formula & symmetry & case & method & remark & result \\
\hline
beta-Ga2O3 & C2/m & Be on Ga's site next to Cl on O's site, charge +2, on the O site with 3 Ga at 1.84 to 1.94 Å and the Ga site with 4 O at 1.84 to 1.87 Å & r2SCAN & the ground state's spin is unsure & mean Bader charge per atom for 4 O atoms lying 4.0 Å from the defect center -1.29 e; net atomic charge from Bader analysis for one Ga atom 4.0 Å from the center of the defect 1.90 e; net atomic charge from Bader analysis for one Ga atom 4.3 Å from the center of the defect 1.95 e \\
clean h-La₂O₃(0001) surface & - & O atom (in CHO2; bonded to C, and to 2 La of the surface) of reacted HCOOH (split into CHO2 (on La) and H (on O)), surface concentration Γ = 0.83 nm⁻² & r2SCAN on r2SCAN+rVV10 geometries & other products may be lower; a little less sure, as it converged slowly & Q_Bader of O (final state, incl. core-hole charge) -0.74 e; ΔN_Bader of the adsorbate (core-hole state minus ground state, overestimates charge transfer) 0.15 \\
hydroxyl-covered (0001) face of alpha-Al₂O₃ bearing 15.3 bridged OH groups per square nanometre & - & O atom (in a molecule with no bond to the surface; bonded to P; accepting 2 H bonds from O) of intact adsorbed BuPO3H2, surface concentration Γ = 0.73 nm⁻² & r2SCAN on r2SCAN+rVV10 geometries & - & Bader charge on O in the ground state -1.51 e; Q_Bader of O (final state, incl. core-hole charge) -0.84 e; ΔN_Bader of the adsorbate (core-hole state minus ground state, overestimates charge transfer) 0.11 \\
m-HfO₂ & - & scandium-scandium pair (Sc_Hf–Sc_Hf), charge 0, atom: O with 1 O at 1.49 Å, 1 Sc at 2.10 Å and 1 Hf at 2.23 Å, 2.1 Å from the defect & r2SCAN & - & ground-state Bader charge of O -0.71 e; O Bader charge variation ΔQ with respect to the perfect lattice 0.58 e \\
(0001) face of wurtzite-structure ZnO after hydroxylation, carrying 5.6 OH bridges per nm² & - & surface O atom (bonded to H and Zn; accepting an H bond from O; 0.6 Å above the adsorbate-free surface's top heavy atom) beside the adsorbed product of the step OH* + H2O2 → OOH* + H2O, surface concentration Γ = 0.92 nm⁻² & r2SCAN on r2SCAN+rVV10 geometries & the slab has an unscreened polarization field; the product may have lower forms & Bader charge on O in the ground state -1.27 e; Q_Bader of O (final state, incl. core-hole charge) -0.80 e \\
(101)-oriented α-cristobalite SiO₂ with 4.9 × 10¹⁴ surface Si-CH₃ groups/cm² & - & O atom (in O4Ru; bonded to Ru, and to C of the surface) of reacted RuO4 (turned into CH3O4Ru (with CH3 from the slab, on Si)), surface concentration Γ = 0.61 nm⁻² & r2SCAN on r2SCAN+rVV10 geometries & other products may be lower & Bader charge on O in the ground state -0.87 e \\
ordered Hf₀.₅Zr₀.₅O₂ & Pc, No. 7 & strontium-nitrogen pair (Sr_Hf–N_O), polar o-phase, (001) planes stacked Hf/Zr/Hf/Zr, q = -1, O site with 2 × d(Hf–O) of 2.12–2.24 Å and 2 × d(Zr–O) of 2.15–2.26 Å & r2SCAN & - & net atomic charge from Bader analysis for one O atom 2.3 Å from the center of the defect -1.32 e; net atomic charge from Bader analysis for one O atom 2.4 Å from the center of the defect -1.33 e; net atomic charge from Bader analysis for one Hf atom 2.6 Å from the center of the defect 2.58 e; net atomic charge from Bader analysis for one Zr atom 2.6 Å from the center of the defect 2.59 e; partial charge q from Bader analysis of one O atom 2.7 Å away from the defect center, the lower in signed value of 2 types there -1.30 e; Bader charge on a single O atom at 2.7 Å from the defect centre, the higher of 2 distinct values there -0.98 e \\
monoclinic ZrO₂ & - & nitrogen-germanium pair (N_O–Ge_Zr), +3 charge state, on the oxygen site with 3 zirconium neighbors between 2.05 and 2.16 Å & r2SCAN & - & mean Bader charge per atom for 2 O atoms lying 1.9 Å from the defect center -0.87 e; mean Bader charge per atom for 2 O atoms lying 2.4 Å from the defect center -1.34 e; net atomic charge from Bader analysis for one Zr atom 2.8 Å from the center of the defect 2.63 e; mean Bader charge per atom for 2 O atoms lying 2.8 Å from the defect center -1.35 e; mean Bader charge per atom for 2 O atoms lying 3.1 Å from the defect center -1.31 e; mean Bader charge per atom for 2 O atoms lying 3.4 Å from the defect center -1.33 e \\
tetragonal Ti₂CN & I4₁/amd, No. 141 & O bound to the C vacancy, 6 Ti adjacent to O, one N atom relocated from its regular position to one of the C sites & r2SCAN & - & partial charge on oxygen from Bader analysis -1.42 e; volume of the O atom's Bader basin 10.9 Å^3 \\
distorted, bare (100) slab of cubic TaN & - & O atom (bonded to C and Ti, and to Ta of the surface; one of 4 alike) of intact adsorbed Ti(OiPr)4, surface concentration Γ = 0.65 nm⁻² & r2SCAN on r2SCAN+rVV10 geometries & the thin slab distorts; the surface is metastable, as it has a lower form & Bader charge on O in the ground state -1.24 e; range (max − min) of O 1s shifts over like atoms in the initial-state approximation 0.32 eV \\
hydroxylated (001) face of anatase-phase TiO₂ bearing 4.7 terminal OH groups per square nanometer & - & surface O atom (bonded to O and 3 Ti; 2.0 Å below the adsorbate-free surface's top heavy atom) beside reacted XeF2 (split into Xe (with no bond to the surface) and 2 × F (on Ti)), surface concentration Γ = 0.78 nm⁻² & r2SCAN on r2SCAN+rVV10 geometries & the real surface's full reconstruction is left out; other products may be lower & Bader charge on O in the ground state -0.69 e; Q_Bader of O (final state, incl. core-hole charge) -0.43 e \\
cubic Y2O3 & Ia-3 & Si on Y's site next to interstitial H, charge +2, on the Y site with 6 O at 2.25 to 2.33 Å, atom: O with 1 H at 0.99 Å, 3 Y at 2.26 to 2.31 Å and 1 O at 2.58 Å, 1.0 Å from the defect & r2SCAN & - & ground-state Bader charge of O -1.43 e; O Bader charge variation ΔQ with respect to the perfect lattice 0.04 e \\